cubic BN (F-43m) with Cd/(Cd+B) = 6.25% (5.3×10²¹ cm⁻³), without spin-orbit coupling, periodic arrangement of neutral dopant atoms, undoped bulk r2SCAN cell dimensions by LAK on r²SCAN geometries (remark: not checked against measurements; its carriers are neither clearly free nor bound) => conduction-band shift ΔE_c relative to the undoped crystal, aligned at the host cores 0.280 eV, CBM spectral weight 86 %, cadmium character of the conduction band edge 13 %, conduction band edge spin splitting (minority minus majority) 0.012 eV